With LAK on r2SCAN+rVV10 geometries, we obtain for 2H-phase WSe$_2$ (P63/mmc) with 12.5% substitution of Ta for W (dopant density 2.0×10²¹ cm⁻³) (layered bulk, neutral dopants in a periodic supercell, undoped r2SCAN+rVV10 lattice parameters, without SOC) (remark: not checked against measurements) an energy of the conduction valley at 0.25 of the way from K to H relative to the band edge (undoped host) of 0.263 eV, a change on doping in the energy of the conduction valley at 0.25 of the way from K to H relative to the band edge of 0.044 eV, a depth of the valence valley at K below the valence band edge (undoped host) of 0.223 eV and a change on doping in the depth of the valence valley at K below the valence band edge of 0.067 eV.
Calculations on substitutional Mo on the Ga site (MoGa) in monoclinic gallium oxide (charge state +3, at the Ga site coordinated by 4 O at 1.84–1.87 Å) with DFT (r2SCAN) yield a q$_{Bader}$(O) at 1.8 Å from the defect centre (mean of 3 atoms, lower-valued of 2 distinct sets there) of -1.07 e, a Bader charge on a single O atom at 1.8 Å from the defect centre, the higher of 2 distinct values there of -1.01 e, a net Bader charge of one oxygen atom located 2.9 Å from the centre of the defect of -1.29 e, a mean Bader charge on 2 Ga atoms at 3.2 Å from the defect centre of 1.92 e, a mean Bader charge on 2 O atoms at 3.3 Å from the defect centre of -1.30 e and a mean Bader charge on 4 O atoms at 3.4 Å from the defect centre of -1.29 e.